{"formula": "tetragonal V2Cr3", "sg": "I4/mmm", "case": "neutral Va_Cr center (14-fold site), supercell of 25 atoms", "xc": "HSE06", "electronic DOS in a window of about ±0.4 eV centered on the Fermi energy [states/eV per atom]": 0.610}
{"formula": "tetragonal lanthanum tantalate", "sg": "I41/a", "case": "(101) slab, d_slab = 4.9 Å", "xc": "PBEsol", "conduction band minimum below the vacuum level [eV]": 2.63}